Nb2Mo2V3CrC4 (I4mm) by DFT (PBEsol) -> D(E) averaged from about 0.4 eV below to about 0.4 eV above EF 0.597 states/eV per atom, arithmetic mean of the Voigt and Reuss shear moduli 160.5 GPa, E_Hill 402.0 GPa, highest zone-center phonon frequency of the computed cell 711.7 1/cm, alloy formation enthalpy from the P4mm parent compounds NbMoCr₂C₂ and NbMoV₂C₂ -13.90 meV per atom, isotropic Poisson ratio (VRH) 0.253